Calculated properties

H_i defect in amorphous In-Ga-Sn-Zn oxide (In:Ga:Sn:Zn = 2:1:1:2), sample #6, 145 atoms by HISS (remark: a learned potential made the glass; not checked against measurements) → level depth EC − ε(+1/-1) with each charge at its own most stable site (charge -1 limited to the hydride form) -0.79 eV, thermodynamic (+1/-1) level measured downwards from the conduction band minimum, with the site optimized separately for each charge state -0.62 eV
InMe3 adsorbed on hydroxylated MgO(111), with 13.1 bridging OH per nm², adsorbed without dissociation, 1.09/nm² by r2SCAN+rVV10 → substrate deformation energy E_def,sub 0.46 eV, distortion energy of the adsorbate, E_dist,ads 0.35 eV, interaction energy of the strained adsorbate and surface in the distortion/interaction analysis -1.98 eV, nonlocal correlation contribution to the adsorption energy (dispersion) -0.38 eV
wolfram in Im-3m, No. 229, antimony substitutional (Sb(W)) by optB86b-vdW on r2SCAN geometries (remark: not checked against measurements) → heat of solution of Sb from bulk antimony 2.08 eV
ScCp3 adsorbed on Al/Sc-terminated Al3Sc(111) precovered with 6.9 H per nm², simulation cell of 2.03 nm² in the surface plane by RPBE//rev-vdW-DF2 (remark: the same calculation in rev-vdW-DF2 missed its lab check on clean surfaces; the surface itself rearranges; the search may have missed a lower arrangement of the layer) → adsorption energy, with more negative values meaning stronger binding 0.09 eV, adsorption energy relative to that on the clean surface (positive = destabilized) 0.32 eV
first transition state in the aqueous cleavage of the Si-N bond of Si(SiH3)3-NHSiH3 (a cluster model of silicon-rich nitride) by HF, 3 further explicit waters, etchant at 1 mol/L, associative path; at this point: Si-F forms by B3LYP-D4/C-PCM → Si–N(leaving group) distance 1.873 Å, absolute value of the imaginary frequency 109 cm-1, length of the forming Si–F bond 2.181 Å, ∠(forming bond, bond to LG) 79 deg
m-hafnium(IV) oxide, carbon–magnesium complex (C(O)–Mg(Hf)), charge 0, spin 1, on the O site with 3 Hf at a mean 2.08 Å, about C1 symmetry, nucleus: Mg with 6 O at 1.99 to 2.31 Å and 1 C at 2.36 Å, part of the defect, 2.36 Å from the atom with the most spin by HSE (remark: the ground state is unsure; the isotropic part lacks core polarization) → ²⁵Mg HFC principal component Aii (smallest in magnitude) 0.14 MHz, principal value of A(²⁵Mg) with the second-largest magnitude 1.08 MHz, principal value of A(²⁵Mg) with the greatest magnitude 1.36 MHz
niobium monoarsenide in I41md, No. 109, substrate-free layer, 0.68 nm thick, parallel to the (112) plane, 6-atomic-layer slab, asymmetric termination, ordered Cl adsorption on the Nb-terminated top side at a coverage of 3.2 × 10¹⁴ atoms/cm² by PBEsol on rescaled r2SCAN geometries (remark: this method missed its lab check on elements' work functions) → work function Φ averaged over both faces 4.60 eV
α-quartz SiO2 in P3221, Zr on Si's site next to Zr on Si's site, net spin 1 μB at charge +1 and 0 μB at charge 0 by DD-r2SCAN + one-dimensional multiphonon theory with HSE06 coupling (remark: it has rearranged away from the named sites; the pair isn't bound at some charges; one vibration describes it poorly; from an extrapolated curve; other routes probably dominate; such values missed their lab check badly, and real capture can be far faster) → hole trapping cross-section at 300 K, direct multiphonon mechanism, trap charge 0 before capture 1.4e-15 cm²
amorphous Ga-Zn-O with Ga:Zn = 1:5, Zn atom (bonded to 4 O; 3.87 Å from the defect) at an O vacancy (charge +2; the missing O was bonded to 1 Ga and 3 Zn; nearest metals Ga at 2.0 Å, Zn at 2.1 Å, Zn at 2.6 Å, Zn at 2.7 Å and Ga at 3.2 Å) by r²SCAN (remark: not checked against measurements; a learned potential made the glass; without the cell's charged background, about 0.2 eV higher per unit of positive charge; with the core hole its sign may differ) → initial-state ΔBE(Zn 1s) vs. the Zn mean in the defect-free film 0.48 eV, initial-state ΔBE(Zn 1s) vs. the same atom without the defect 0.57 eV
β-gallium sesquioxide in C2/m, No. 12, beryllium–chlorine complex (Be(Ga)–Cl(O)), charge +1, spin 1/2, on the Ga site with 4 O at a mean 1.84 Å and the O site with 3 Ga at a mean 1.91 Å, about C1 symmetry, nucleus: O with 3 Ga at 1.88 to 2.03 Å, 2.31 Å from the atom with the most spin by HSE → smallest-magnitude principal value of the ¹⁷O hyperfine tensor -13.5 MHz, oxygen-17 hyperfine interaction tensor eigenvalue with the middle absolute value -13.7 MHz, largest-magnitude principal value of the ¹⁷O hyperfine tensor -175 MHz, core correction A1c to the ¹⁷O Fermi-contact hyperfine coupling 46.1 MHz
IGZO in R3m, No. 160, substitutional potassium on the indium site (K(In)), ordered host, 1×10²⁰ defects per cm³ in charge state -2, at 300 K, within the RTA, excluding free-carrier scattering by r2SCAN + T-matrix and Boltzmann transport (remark: this method missed its lab check on dopants that give free carriers; the defect's scattering is probably a little low; the real, disordered material conducts heat much less well) → frequency below which phonons contribute 50% of κL 1.6 THz, MFP below which phonons contribute 50% of the lattice thermal conductivity 180 nm
Si3N4 on Si(001), N atom (bonded to 3 Si at 1.72 to 1.94 Å; 2.5 Å from the defect's centre; 0.8 Å into the amorphous Si3N4 from the interface) at interstitial H (charge -1; 1.0 Å into the Si from the interface) in a stack by HSE (remark: one small model of the interface) → IAO partial charge on N in the ground state -1.09 e
wurtzite aluminium nitride, oxygen–titanium complex (O(N)–Ti(Al)), charge +1, spin 1/2, about Cs symmetry, nucleus: Al with 4 N at 1.88 to 1.89 Å, 3.23 Å from the atom with the most spin by PBEsol on HSE06 geometries (remark: the isotropic part lacks core polarization) → isotropic hyperfine parameter a for ²⁷Al 23.9 MHz, ²⁷Al anisotropic hyperfine constant b (A∥ = a + 2b) 1.60 MHz
reaction BH3* + Cl* → BH2* + HCl* on Mo(321) precovered with 7.2 Cl per nm², simulation cell of 1.11 nm² in the surface plane by r2SCAN+rVV10//rev-vdW-DF2 (remark: the same calculation in rev-vdW-DF2 missed its lab check on clean surfaces' barriers; the layer rearranges into a higher form than its reference, and a lower one may exist) → energy barrier measured from the isolated adsorbed reactants 2.38 eV, reverse barrier referenced to the products adsorbed separately 0.70 eV
amorphous In-Ga-O with In:Ga = 3:1, O atom (bonded to 4 In; 3.24 Å from the defect) at interstitial H (charge -1; as H on metal; nearest metals In at 1.8 Å, In at 2.0 Å, Ga at 2.9 Å, In at 3.1 Å and In at 3.3 Å) by r²SCAN (remark: such values missed their lab check; a learned potential made the glass; usually not the lowest form at this charge) → electric quadrupole coupling constant C_Q of the O-17 nucleus -0.91 MHz, asymmetry parameter η of the electric field gradient tensor 0.76
gaseous ZrCp2Cl, name: chlorobis(cyclopentadienyl)zirconium by binary-encounter-Bethe (BEB) theory on G0W0 levels//ωB97X-D3(BJ) (remark: not checked against measurements) → electron-impact ionisation rate coefficient for Maxwellian electrons at kT = 2 eV 2e-15 m³/s, electron-impact ionisation rate coefficient for Maxwellian electrons at kT = 3 eV 1.1e-14 m³/s, electron-impact ionisation rate coefficient for Maxwellian electrons at kT = 5 eV 5.8e-14 m³/s, electron-impact ionisation rate coefficient for Maxwellian electrons at kT = 10 eV 2.6e-13 m³/s
monoclinic ZrO2 in P21/c, S on O's site, charge -1, spin 1/2, on the O site with 3 Zr at a mean 2.09 Å, about C1 symmetry, nucleus: Zr with 7 O at 2.06 to 2.30 Å, 5.63 Å from the atom with the most spin by HSE (remark: hardly checked against measurements for such a metal; much of the isotropic part may be the PAW potential's error; the isotropic part is numerically unsure by about 3 MHz; the orbital term is left out, and may be large; the isotropic part lacks core polarization) → ⁹¹Zr isotropic hyperfine coupling constant -5.06 MHz
zinc-blende gallium monoarsenide in F-43m, No. 216, diffusion of interstitial platinum, path: the lowest for long-range travel, charge 0 by r²SCAN (remark: this method missed its lab check) → migration energy Em at ΔV/V0 = -1.5% (hydrostatic) 0.564 eV, migration energy Em at ΔV/V0 = +1.5% (hydrostatic) 0.585 eV, diffusion barrier with -2% equibiaxial strain applied in the (001) plane (most favourable orientation) 0.534 eV, diffusion barrier with +2% equibiaxial strain applied in the (001) plane (most favourable orientation) 0.526 eV, Em under [110] uniaxial stress at -1% strain (most favourable orientation) 0.546 eV, Em under [110] uniaxial stress at +1% strain (most favourable orientation) 0.565 eV
a single In adatom at a close-packed step of Al(100) by transition-state theory on RPBE with r2SCAN+rVV10's prefactor (remark: the same calculation in r2SCAN+rVV10 missed its lab check on barriers) → terrace diffusion hop rate per path at 25 °C 2.6e+08 s⁻¹, terrace diffusion hop rate per path at 100 °C 1.5e+09 s⁻¹, terrace diffusion hop rate per path at 250 °C 1.2e+10 s⁻¹, terrace diffusion hop rate per path at 400 °C 3.6e+10 s⁻¹
single indium atom on the clean, distorted (100) face of cubic TaN by transition-state theory on RPBE with rev-vdW-DF2's prefactor (remark: the same calculation in r2SCAN+rVV10 missed its lab check on barriers; a soft, vacancy-free slab, unlike the real crystal) → rate constant k_hop(25 °C) per path, easiest direction 5.1e+07 s⁻¹, rate constant k_hop(100 °C) per path, easiest direction 3.8e+08 s⁻¹, rate constant k_hop(250 °C) per path, easiest direction 3.9e+09 s⁻¹, rate constant k_hop(400 °C) per path, easiest direction 1.4e+10 s⁻¹
hafnium zirconate in Pc, No. 7, aluminum–tantalum complex (Al(Hf)–Ta(Hf)), ordered alloy, lowest-energy configuration for each charge state by HSE (remark: not checked against measurements) → charge-state transition level (+1/0) referenced to the VBM 0.91 eV, pressure coefficient of the energy separation from the VBM up to the (+1/0) level -3 meV/GPa, pressure coefficient of the depth of the (+1/0) charge transition level below the conduction band edge 13 meV/GPa
cubic gallium(III) antimonide, vacancy on the gallium sublattice (V(Ga)), lowest-energy configuration for each charge state by r²SCAN (remark: the spin is unsure; not checked against measurements) → minimum eigenvalue of the elastic dipole tensor P(q = -1), electron chemical potential at the VBM (positive for a defect that expands the host) -9.8 eV, middle of the three eigenvalues of the elastic dipole P, charge state q = -1, Fermi level pinned at the VBM, P > 0 for expansion -9.8 eV, largest principal value of the elastic dipole tensor in charge state -1 with the Fermi level at the VBM (positive for lattice expansion) -3.2 eV
organosilicate glass (SiCOH) with CH2 as a quarter of its bridges (modelled as Si32C16O48H32), reaction Si-O + H2S → Si-SH + H-O of one molecule with one Si-O bond, at one 1.64 Å bond picked for a low transition state, with the attacked Si bonded to 3 O and 1 C, and the leaving O to 2 Si at an angle of 135° to the bond by rev-vdW-DF2 on r2SCAN+rVV10 geometries (remark: not checked against measurements; the glass is a bond-switching model) → encounter complex energy relative to the infinitely separated molecule and glass -0.09 eV
hydroxylated α-Al2O3(0001), with 15.3 bridging OH per nm², C atom (bonded to 3 H and C; one of 3 alike) of intact adsorbed Ta(NtBu)(NMe2)3, coverage 0.73 per nm² by r2SCAN+rVV10 → interatomic distance between bonded C and H atoms 1.09 Å, d(C–C) 1.53 Å, z coordinate relative to the highest non-hydrogen atom of the slab without adsorbate 5.0 Å
splitting of surface-bound N(CH3)2 into adsorbed CH3NCH2 and one hydrogen adatom on the silicon-terminated (110) face of Mo3Si precovered with 8.9 carbon atoms per square nanometer, simulation cell of 1.35 nm² in the surface plane by rev-vdW-DF2 (remark: this method missed its lab check on clean surfaces' barriers; the surface itself rearranges; the barrier may be too high, as the path starts above the reactants' lowest state; the layer rearranges into a higher form than its reference, and a lower one may exist; may include a further rebuilding of the surface) → forward barrier Ea,fwd, referenced to the adsorbed reactant 1.46 eV, reverse barrier referenced to the products adsorbed separately 0.94 eV
β-Si3N4(0001) surface terminated with 6.0 NH2 and 6.0 NH per nm², band of the skeletal bend at Si bonded to C, N and two O (mixed with the skeletal bend at CH bonded to two C; the 3rd highest in wavenumber of 3 such; one mode per cell) at the reacting site after the step N-H* + SiPh(OMe)3 → N-SiPh(OMe)2* + MeOH, lateral cell size 1.5 nm² by r2SCAN+rVV10 (remark: the product may have lower forms; less sure, as it couples to atoms that were held) → contribution of the assigned motion to the band 36 %
amorphous phase of In-Ga-Zn-O with 5:1:6 cation stoichiometry, Zn atom (bonded to 4 O; 3.88 Å from the defect) at interstitial H (charge -1; as H on metal; nearest metals Zn at 1.6 Å, Zn at 1.9 Å, In at 2.0 Å, Zn at 2.2 Å and In at 3.4 Å) by r²SCAN (remark: such values missed their lab check; a learned potential made the glass; usually not the lowest form at this charge) → ⁶⁷Zn quadrupolar coupling constant C_Q -9.8 MHz, asymmetry parameter η of the electric field gradient tensor 0.55
elementary step HCOOH* ⟶ HCOO* + H* on a Ru(10-15) surface precovered with 2,3-dimethylbutadiene at 1.2 nm⁻², 1.69 nm² cell, dmbd: 2,3-dimethylbutadiene by RPBE//rev-vdW-DF2 (remark: any barrier to entering the layer is left out) → TS energy vs. gas-phase reactant -0.19 eV
RhAl in Pm-3m, dissolved Mo, rich limits set by the pure elements or spontaneous vacancies, ignoring other compounds by optB86b-vdW on r2SCAN geometries (remark: the same calculation in r2SCAN missed its lab check) → equilibrium activation energy Q for diffusion via Rh vacancies in the Rh-rich limit, measured from its lowest-energy site 5.50 eV, equilibrium Ea for Al-vacancy-assisted diffusion from the ground-state site, Rh-rich 2.85 eV, equilibrium Ea for Rh-vacancy-assisted diffusion from the ground-state site, Al-rich 3.40 eV, equilibrium activation energy Q for diffusion via Al vacancies in the Al-rich limit, measured from its lowest-energy site 7.68 eV
zinc-blende InP in F-43m, Mg on In's site next to P on In's site, charge +1, Cs symmetry, local vibrational mode: the 2nd highest of 12 found about its light atoms by r²SCAN (remark: further local modes may be missing) → fractional contribution of the defect's phosphorus atom to the kinetic energy of the mode 0.58, weight in the mode's kinetic energy distribution (KED) of a single P at 2.27 Å from the defect P, highest of 3 such atoms 0.14, weight in the mode's kinetic energy distribution (KED) of a single P at 2.27 Å from the defect P, 2nd highest of 3 such atoms 0.07, KE_atom/KE_mode for P at 2.27 Å from the defect P (rank 3 of 3 such atoms, largest share first) 0.07, squared amplitude of the mode's normalized mass-weighted eigenvector on one P atom 2.23 Å from the defect's P 0.04, fractional contribution of the defect's magnesium atom to the kinetic energy of the mode 0.03
the reaction O3* → O2* + O* on Rh(211) precovered with 2.8 CH2CHCH2 per nm², 1.07 nm² cell by optB88-vdW//rev-vdW-DF2 (remark: the same calculation in rev-vdW-DF2 missed its lab check on clean surfaces' barriers; the layer rearranges into a higher form than its reference, and a lower one may exist; no saddle, as the path falls straight to the products; the top lies below the separated reactants or products) → ΔE from the separately adsorbed products to the top of the proposed path 2.48 eV, E_max(proposed path) − E(gas-phase reactant) -2.93 eV
gas-phase dissociative electron attachment e⁻ + SnMe3Et → SnMe2Et + CH3⁻ by CCSD(T)//ωB97X-D3(BJ) (remark: not checked against measurements) → thermodynamic energy threshold E_thr at 0 K 2.95 eV